| Compound | System | Method | Polycrystalline Poisson's ratio ν (Hill average) | Polycrystalline longitudinal sound velocity [km s⁻¹] | Polycrystalline shear wave velocity [km s⁻¹] | Debye temperature ΘD from the average sound velocity [K] | expt. |
|---|---|---|---|---|---|---|---|
| zincblende aluminum arsenide | pressurized to 4.5 GPa | DFT (PBEsol) | 0.311 | 6.059 | 3.174 | 379.0 | AlAs (F-43m) at ambient pressure: longitudinal speed of sound = 5.7 km/s (approximate, derived from GaAs/AlAs superlattice line frequencies with elastic model, along growth axis, Raman folded acoustic phonons), Debye temperature = 416 K (single crystal); AlAs (zincblende, F-43m) at ambient pressure: Poisson's ratio = 0.26 |